Computed values

Within r2SCAN+rVV10, monoclinic Nb2Te3 in C2/m, monoclinic is found to have a nearest neighbours (Nb–Te) of 2.75 Å.